First-principles data

RuWTaTi (No. 99), (110) face, 4.4-Å-thick slab by r2SCAN+rVV10 -> density of states within about 0.2 eV of the Fermi energy 1.177 states/eV per atom
AgAu2Nb (No. 160), (11-20) face, 4.4-Å-thick slab by DFT-PBEsol -> density of states within about 0.2 eV of the Fermi energy 0.646 states/eV per atom
ZnBa (No. 194) by HISS -> density of states within about 0.2 eV of the Fermi energy 0.653 states/eV per atom
In2Cu2Sb (No. 12), (100) face, 4.3-Å-thick slab by DFT-PBEsol -> density of states within about 0.2 eV of the Fermi energy 0.771 states/eV per atom
CaNi2P4 (Fddd), (100) surface, 3.8 Å film by DFT-PBEsol -> density of states within about 0.2 eV of the Fermi energy 0.390 states/eV per atom
Al3Cu7 (No. 12) by DFT-r2SCAN -> density of states within about 0.2 eV of the Fermi energy 0.252 states/eV per atom
TiZn (P4/mmm), (101) surface, 4.5 Å film by LDA (VWN) -> density of states within about 0.2 eV of the Fermi energy 1.605 states/eV per atom
Si2Te3 (No. 162), 2D sheet, 1 monolayer by DFT-r2SCAN -> density of states within about 0.2 eV of the Fermi energy 0.428 states/eV per atom
Zn3Mg4 (No. 176), (10-11) face, 7.7-Å-thick slab by DFT-r2SCAN -> density of states within about 0.2 eV of the Fermi energy 0.318 states/eV per atom
InPt3 (No. 194), (0001) face, 6.9-Å-thick slab by WC (remark: doubtful) -> density of states within about 0.2 eV of the Fermi energy 1.145 states/eV per atom
ScS (No. 194), (10-10) face, 6.1-Å-thick slab by DFT-HSE06 -> density of states within about 0.2 eV of the Fermi energy 0.402 states/eV per atom
Au5Ni, slab cut parallel to the (100) plane, thickness ≈ 13 Å, indexed as {100} in the underlying tetragonal cell, Zn substituted for the outermost Au by DFT-HSE06 -> density of states within about 0.2 eV of the Fermi energy 0.294 states/eV per atom